Simulation summary

Crystal; Space group; System; Functional; Result
In2AlGaAsSb3; Pmm2; 1 + 1 superlattice; PBE; mean separation ⟨d⟩ between gallium and its 4 closest neighbors 2.696 angstrom
In2AlGaSb4; Pm, monoclinic; (2,2) superlattice; r2SCAN; "mean separation ⟨d⟩ between gallium and its 4 closest neighbors 2.703 angstrom; mean separation ⟨d⟩ between aluminum and its 4 closest neighbors 2.712 angstrom"
In2AlGaAs2Bi2; Pmm2; 1 + 1 superlattice; PBEsol; mean separation ⟨d⟩ between gallium and its 4 closest neighbors 2.625 angstrom
Al3Ga3P4As2; Cm, monoclinic; (1,1) superlattice; PBEsol; "mean separation ⟨d⟩ between gallium and its 4 closest neighbors 2.395 angstrom; mean separation ⟨d⟩ between aluminum and its 4 closest neighbors 2.392 angstrom"
Al3Ga3Sb2As4; Pm, monoclinic; (1,1) superlattice; PBE; "mean separation ⟨d⟩ between gallium and its 4 closest neighbors 2.565 angstrom; mean separation ⟨d⟩ between aluminum and its 4 closest neighbors 2.557 angstrom"
InGaAl2N4; Pm, monoclinic; (1,1) superlattice; PBEsol; "mean separation ⟨d⟩ between gallium and its 4 closest neighbors 1.985 angstrom; mean separation ⟨d⟩ between indium and its 4 closest neighbors 2.116 angstrom"
In2AlGaN4; Pm, monoclinic; (1,1) superlattice; PBEsol; "mean separation ⟨d⟩ between gallium and its 4 closest neighbors 1.957 angstrom; mean separation ⟨d⟩ between aluminum and its 4 closest neighbors 1.915 angstrom"
In2AlGaSb2As2; Pm, monoclinic; (1,1) superlattice; PBEsol; "mean separation ⟨d⟩ between gallium and its 4 closest neighbors 2.600 angstrom; mean separation ⟨d⟩ between aluminum and its 4 closest neighbors 2.609 angstrom"
InGaAl2P4; Pm, monoclinic; (2,2) superlattice; PBEsol; "mean separation ⟨d⟩ between gallium and its 4 closest neighbors 2.390 angstrom; mean separation ⟨d⟩ between indium and its 4 closest neighbors 2.508 angstrom"
Al3Ga3P2As2Sb2; Pc, monoclinic; (2,2) superlattice; PBEsol; "mean separation ⟨d⟩ between gallium and its 4 closest neighbors 2.493 angstrom; mean separation ⟨d⟩ between aluminum and its 4 closest neighbors 2.500 angstrom"
In2Ga2Sb3As; Cm, monoclinic; (1,1) superlattice; PBE; "mean separation ⟨d⟩ between gallium and its 4 closest neighbors 2.690 angstrom; mean separation ⟨d⟩ between indium and its 4 closest neighbors 2.784 angstrom"